First-principles data

When LaTlTe<sub>2</sub> (R-3m, No. 166) is calculated with optB88-vdW, the atomic volume is 38.7 Å³ per atom. We ran MACE-MPA-0 (machine-learned potential) on Ca<sub>2</sub>PdAu<sub>3</sub>Cd<sub>2</sub> (P3m1, No. 156) and found that its stiffness matrix element C44 is 20.27 GPa, its VRH Poisson's ratio is 0.338, its polycrystalline P-wave velocity is 3.073 km s⁻¹, its polycrystalline transverse sound velocity is 1.518 km s⁻¹ and its Debye temperature Θ<sub>D</sub> from the average sound velocity is 180.2 K. We ran SG4 on Hf<sub>2</sub>IrPtCu<sub>2</sub>Al<sub>2</sub> (P-4m2, No. 115) (in the unit cell of Ti<sub>2</sub>IrPtCu<sub>2</sub>Al<sub>2</sub>) and found that its D(E) averaged from about 0.2 eV below to about 0.2 eV above E<sub>F</sub> is 0.472 states/eV per atom. When AuIn<sub>4</sub>P<sub>2</sub> (C2/m, No. 12) is calculated with DFT (r2SCAN), the mass density is 7.088 g/cm3, the average nearest-neighbor distance ⟨d<sub>NN</sub>⟩ is 2.661 Å, the lattice parameter along the a axis is 13.95 Å, the b lattice parameter is 3.967 Å, the unit-cell parameter c is 6.696 Å and the β (conventional cell) is 114.7 °. When MnZnGa<sub>4</sub>O<sub>8</sub> (F-43m, No. 216) (+2% (111) biaxial strain) is calculated with hybrid DFT (HSE06), the net magnetic moment μ is 0.36 Bohr magnetons per atom. We ran hybrid DFT (HSE06) on Mg4Au8Al3Si (Pm-3m) and found that its calculated E<sub>gap</sub> is 0.00 eV. When CuAgCdSiSe2Te2 (Aem2) is calculated with PET-OMat-S+D3(BJ) (machine-learned potential), the G<sub>VRH</sub> is 15.55 GPa, the E<sub>Hill</sub> is 42.56 GPa, the frequency of the highest optical mode at Γ in the computed cell is 384.9 cm⁻¹, the E − E(C2 ordering) is 4.866 meV atom⁻¹, the VRH Poisson's ratio is 0.369 and the polycrystalline P-wave velocity is 3.611 km s⁻¹. We ran TPSSh on Fe2As2N3Br3 (P1) and found that its calculated E<sub>gap</sub> is 1.11 eV.